TiPd3 [P63/mmc, #194]
functional: GGA-PBEsol
formation energy from the elements: -0.67 eV atom⁻¹

Pt5BeSi2 [P4/nmm, #129]
functional: r²SCAN
formation energy from the elements: -0.75 eV atom⁻¹